Calculations on B₂PN (Pmc2₁) with LDA (remark: doubtful: it includes the strain energy of another functional's geometry) yield an energy of mixing from BN and BP in the P63mc structure of 445.2 meV/atom.